Calculated properties

Q: What does DFT-r2SCAN give for monoclinic KV$_{2}$TeO$_{8}$ in C2/m, No. 12?
A: The ΔH$_{f}$ is -2.0 eV/atom.